DFT results

indium phosphide (InP) (-3% uniaxial strain along [110], other dimensions held) was studied in PET-OMat-S (machine-learned potential), where its lowest optical phonon at the zone centre (negative if imaginary) equals 292.8 cm⁻¹.
Within DFT (PBEsol), Pb1 Si1 Zr2 in Pmn21, No. 31 (-2% uniaxial strain along [010]) is found to have a volume of 20.6 Å³ per atom.
Within DFT (PBEsol), Ni3 Pb1 S2 Sn1 in R-3m, No. 166 (+3% biaxial strain in the (0001) plane) is found to have a density of states within about 0.2 eV of the Fermi level of 0.504 states/eV per atom.
Within DFT (PBEsol), Cd3GaN in Pm-3m (remark: without LO-TO splitting) is found to have a top optical phonon of 375 cm⁻¹.